Simulation summary

When the reaction RuCl4* + H* → RuCl3* + HCl* on Al-terminated RuAl(100) is calculated with rev-vdW-DF2 (remark: this method puts whole depositions too far uphill; a bond is so stretched that an adsorbate may be little more than its pieces), the Δ_rE for separately adsorbed species is 1.61 eV.
We ran r2SCAN with spin–orbit coupling + Boltzmann transport with a constant mean free path on Lu₄PdGa₁₂ [Im3̄m] (DFT-r2SCAN optimised crystal structure) (remark: not checked against measurements) and found that its orbital contribution to the transverse MR ratio (3-axis avg., B·λ = 100 T·nm) is 8.4 %, its orbital contribution to the transverse MR ratio (3-axis avg., B·λ = 1000 T·nm) is 240 %, its three-axis-averaged longitudinal orbital magnetoresistance at Bλ = 100 T·nm is 4.7 % and its three-axis-averaged longitudinal orbital magnetoresistance at Bλ = 1000 T·nm is 40 %.
When the vacancy-Si pair (V_O–Si_Hf) in polar orthorhombic hafnium(IV) oxide [Pca2₁] (ground-state structure at each charge state q) is calculated with DFT-r2SCAN (remark: the supercell may bias an open shell's anisotropy; not checked against measurements), the lowest of the three principal elastic dipole components, charge +1, Fermi level pinned to the VBM (positive = lattice dilation) is -23.9 eV, the middle of the three eigenvalues of the elastic dipole P, charge state q = +1, Fermi level pinned at the VBM, P > 0 for expansion is -14.2 eV and the elastic dipole tensor, max. principal value (q = +1, E_F at VBM, > 0 for expansion) is -2.8 eV.
We ran r2SCAN+rVV10 on a Pca2_1 ZrO₂ (011) slab in vacuum (3 cation layers) (bulk polarization along c, pristine surfaces, named by the polarization of the unrelaxed slab) (remark: not checked against measurements; the film left that phase as it relaxed, and what it became depends on the search) and found that its average bond length of 2-fold coordinated O at the positive polar surface is 2.03 Å, its average Bader charge of O_2c on the P+ surface is -1.31 e, its average bond length of 3-fold coordinated O at the positive polar surface is 2.15 Å and its average Bader charge of O_3c on the P+ surface is -1.31 e.
We ran RPBE//r2SCAN+rVV10 on the reaction MoF6 → MoF5* + F* on bare ruthenium(0001) (slab cell with a surface area of 1.01 nm²) (remark: r2SCAN+rVV10 missed its lab check on barriers) and found that its E_a from the adsorbed state is 0.04 eV and its E_TS relative to the separated reactants is 0.26 eV.
We ran DFT-HSE06 on a dangling bond on an N atom bonded to two Si, near the Si₃N₄–Si(001) interface (0.4 Å into the Si from interface 1, total charge 0, reaction: N• + H2 → N-H + H) (remark: one path at one site in one model; the released atom ends up bonded, not free; the reactants have a lower arrangement; not checked against measurements) and found that its energy change from the isolated neutral dangling bond and gaseous H₂ to the initial state is 0.76 eV.
When interstitial As in zinc-blende BP [F-43m] (charge -1, no free-carrier scattering, 1e20 defects/cm³) is calculated with r2SCAN + T-matrix and Boltzmann transport (remark: this method missed its lab check on dopants that give free carriers), the lattice thermal conductivity at 300 K with defect scattering from force-constant changes only (defect mass neglected) is 198 W/m·K.
We ran PBEsol + defect scattering theory on a B interstitial in nickel disilicide (NiSi₂) [Fm3̄m] (remark: not checked against measurements; the real crystal may never be dilute in its defects) and found that its dilute-limit defect resistivity per at.% is 8.39 μΩ cm per at.%.
When the gas-phase dissociation Zr(tBu)Cl3⁺ → ZrCl3⁺ + tBu is calculated with ωB97M-V//ωB97X-D3(BJ) (remark: not checked against measurements), the dissociation energy D_0 is 2.36 eV.
We ran r2SCAN+rVV10 on the etch step (*CH2)2(*O)SiF + HCl(g) → (*CH2)2SiClF + *OH (HCl breaking the Si-O back bond; CH2 in place of two of the site's O neighbours) on α-cristobalite SiO2(101) with 4.9 single silanols per nm² (1.63 nm² cell) (remark: not checked against measurements) and found that its binding energy of the reactant to the surface (negative if bound) is -0.52 eV and its ΔE (separated reactants → product) is 0.45 eV.
When a free-standing wire, 1.72 nm across and running along [001], of copper dialuminide (CuAl₂) [I4/mcm] (78 atoms/cell, cell formula Al₅₂Cu₂₆, 300 K, I ∥ wire axis) is calculated with PBEsol on rescaled r2SCAN geometries (remark: not checked against measurements; the k-mesh may miscount a channel), the ballistic conductance at E − E_F = -0.2 eV is 13.9 G₀, the ballistic conductance at E − E_F = -0.1 eV is 12.3 G₀, the ballistic conductance at E − E_F = +0.1 eV is 12.9 G₀ and the ballistic conductance at E − E_F = +0.2 eV is 12.1 G₀.
We ran harmonic transition-state theory on optB88-vdW//rev-vdW-DF2 on the reaction AlCl* → Al* + Cl* on Ir(111) (remark: the same calculation in rev-vdW-DF2 missed its lab check on barriers) and found that its 200 °C forward rate constant, log10(k/s⁻¹) is -1.5, its 300 °C forward rate constant, log10(k/s⁻¹) is 0.9, its 400 °C forward rate constant, log10(k/s⁻¹) is 2.6, its common logarithm of the rate constant of the back reaction in s⁻¹ per site, at 300 °C and unit coverages is 11.1 and its log10 γ at 300 °C, γ = reaction probability per gas-surface collision is 0.0.
We ran DD-r2SCAN on the vacancy-Si pair (V_O–Si_Ga) in indium gallium zinc oxide (InGaZnO₄) [P2/m] (cation-ordered cell, O site with 1 Ga + 3 In neighbours and average bond length 2.15 Å, M = 0 μB at charge +3, M = 1 μB at charge +2) (remark: one charge is never the lowest (negative U); the pair isn't bound at some charges; from an extrapolated curve; such values missed their lab check) and found that its E_rel (q = +2, from the q = +3 geometry) is 0.85 eV and its HR factor, q = +2, starting at the q = +3 geometry is 33.
We ran DFT-HSE06 on a substitutional Nb impurity at the La site in A-lanthanum sesquioxide and found that its d_min(Nb–O), q = -2 is 1.90 Å and its magnitude of the Nb displacement from its lattice site for defect charge -2 is 0.70 Å.
We ran DFT (LDA) on perovskite SrTiO3 with 1 Sc for Ti and 1 interstitial H in 4 formula units (lowest arrangement found, stress-free, space group P1, pseudocubic axes a ≤ b ≤ c) (remark: not checked against measurements; the cell is polar, so this may be a frozen ferroelectric's response; omits the quantum motion that keeps real SrTiO3 non-polar; includes local shifts around the defects) and found that its P_ionic from formal oxidation states is 11.1 μC/cm2.
When the reaction OH* + EtOH → OEt* + H2O (EtOH = ethanol) on OH-covered Cu₂O(100) (5.6 bridging OH per nm²), a model for native Cu oxide (surface cell area 1.43 nm², p = 10 Pa) is calculated with transition-state theory on optB88-vdW//r2SCAN+rVV10 (remark: not checked against measurements), the Arrhenius activation energy of the gaseous product's desorption step, 250 °C is 0.31 eV and the log10 k in s⁻¹ for the product desorption step at 250 °C is 12.8.